formula	symmetry	case	lab value	functional	result
SrZnO2	P3m1, #156	-	-	r²SCAN	theoretical density 5.16 g/cm³; E_hull (compound itself excluded from the hull) 182 meV atom⁻¹; E_coh 4.38 eV atom⁻¹
K2Nd3Te2Se2S	R3m, #160	-	-	r²SCAN+rVV10	theoretical density 5.10 g/cm³; E_hull (compound itself excluded from the hull) 37 meV atom⁻¹; DOS at E_F 0.15 per eV per atom
Ca2BN2	R-3m, #166	-	-	GGA-PBEsol	theoretical density 1.94 g/cm³; E_hull (compound itself excluded from the hull) 85 meV atom⁻¹; DOS at E_F 0.18 per eV per atom
Mo2O3	R-3c	-	-	r²SCAN+U	theoretical density 6.62 g/cm³; E_hull (compound itself excluded from the hull) -79 meV atom⁻¹
Ag4Mn3O8	R32, #155	-	-	r²SCAN+U	theoretical density 6.81 g/cm³; E_hull (compound itself excluded from the hull) -31 meV atom⁻¹
Sc2AsSe	R-3m, #166	-	-	r²SCAN	theoretical density 4.94 g/cm³; E_hull (compound itself excluded from the hull) 6 meV atom⁻¹; E_coh 5.12 eV atom⁻¹; DOS at E_F 0.42 per eV per atom
La2Zn3Ga5	P-4m2, #115	-	-	GGA-PBEsol	theoretical density 7.17 g/cm³; E_hull (compound itself excluded from the hull) -3 meV atom⁻¹; DOS at E_F 0.24 per eV per atom
ThPo2Te3	Cmcm, #63	-	-	r²SCAN+D4	theoretical density 7.00 g/cm³; E_hull (compound itself excluded from the hull) 97 meV atom⁻¹; DOS at E_F 0.01 per eV per atom
Fe2HfSi	Fm-3m	-	-	r²SCAN	theoretical density 10.54 g/cm³; E_hull (compound itself excluded from the hull) 189 meV atom⁻¹; E_coh 5.41 eV atom⁻¹
TiSiTe	P4/nmm, #129	-	-	optB86b-vdW	theoretical density 5.75 g/cm³; E_hull (compound itself excluded from the hull) 1 meV atom⁻¹; DOS at E_F 0.27 per eV per atom
K7GaAs2	C2/m, #12	-	-	r²SCAN	theoretical density 1.53 g/cm³; E_coh 1.80 eV atom⁻¹; DOS at E_F 0.342 per eV per atom
ScPb6As7	R-3, #148	-	-	revTPSS	theoretical density 8.45 g/cm³; DOS at E_F 0.52 per eV per atom
ScWB4	Pbam, #55	-	-	r²SCAN	theoretical density 7.62 g/cm³; E_hull (compound itself excluded from the hull) 116 meV atom⁻¹; E_coh 6.73 eV atom⁻¹
Zr4AlN2	Cmcm, #63	-	-	r²SCAN	theoretical density 6.29 g/cm³; E_hull (compound itself excluded from the hull) 53 meV atom⁻¹; E_coh 6.42 eV atom⁻¹; DOS at E_F 0.37 per eV per atom
TiSiSe	P4/nmm	no spin	-	r²SCAN	theoretical density 4.90 g/cm³; E_coh 4.90 eV atom⁻¹; DOS at E_F 0.226 per eV per atom
MgHfCo4	F-43m, #216	-	-	r²SCAN	theoretical density 9.15 g/cm³; E_hull (compound itself excluded from the hull) 8 meV atom⁻¹; E_coh 4.66 eV atom⁻¹; DOS at E_F 1.20 per eV per atom
Na2Mg3F8	C2/m, #12	-	-	r²SCAN+rVV10	theoretical density 2.83 g/cm³; E_hull (compound itself excluded from the hull) 49 meV atom⁻¹; E_coh 4.71 eV atom⁻¹
Ti3Nb3W2O16	C2, #5	-	-	optB86b-vdW	theoretical density 6.45 g/cm³; E_hull (compound itself excluded from the hull) 69 meV atom⁻¹; DOS at E_F 0.28 per eV per atom
ScZrS2	P63/mmc, #194	-	-	GGA-PBEsol	theoretical density 4.85 g/cm³; E_hull (compound itself excluded from the hull) 133 meV atom⁻¹; DOS at E_F 0.66 per eV per atom
hexagonal GeSb2Te4	-	-	density = 6.467 g/cm³ (stable, layered, calculated from lattice parameters)	r²SCAN	theoretical density 6.12 g/cm³; E_hull (compound itself excluded from the hull) 18 meV atom⁻¹; E_coh 2.68 eV atom⁻¹
Te2Se	C2, #5	-	-	r²SCAN	theoretical density 5.55 g/cm³; E_hull (compound itself excluded from the hull) -8 meV atom⁻¹; E_coh 2.37 eV atom⁻¹
Ti5Cd4C3	R-3m, #166	-	-	r²SCAN	theoretical density 6.66 g/cm³; E_hull (compound itself excluded from the hull) -19 meV atom⁻¹; E_coh 4.85 eV atom⁻¹; DOS at E_F 0.36 per eV per atom
ZrNb2C3	C2/m, #12	-	-	r²SCAN	theoretical density 7.35 g/cm³; E_hull (compound itself excluded from the hull) 7 meV atom⁻¹; E_coh 7.66 eV atom⁻¹; DOS at E_F 0.29 per eV per atom
Zr5TiN6	C2/m, #12	spin-paired calculation	-	r²SCAN	theoretical density 6.97 g/cm³; E_coh 7.06 eV atom⁻¹; DOS at E_F 0.353 per eV per atom